We ran r2SCAN+rVV10 on a bilayer of α-In2Se3-type In2S3 (fourfold side down) in AbBcA CaAbC stacking (sites lettered from the bottom, anions in capitals) (remark: not checked against measurements; rough, as the gap is nearly or fully closed; a layer's own planes slip at some shifts, so it may keep its form only by symmetry) and found that its VB maximum at 0.25 of the Γ-to-M segment (upper vacuum level set to zero) is -7.409 eV, its layer 1 contribution to the VBM (layers counted from the bottom) is 0.00 %, its layer 2 contribution to the VBM (layers counted from the bottom) is 100 %, its conduction band edge at Γ with respect to the vacuum level above the slab is -7.308 eV, its wavefunction weight on layer 1 from the bottom at the conduction band edge Ec is 96 % and its wavefunction weight on layer 2 from the bottom at the conduction band edge Ec is 4 %.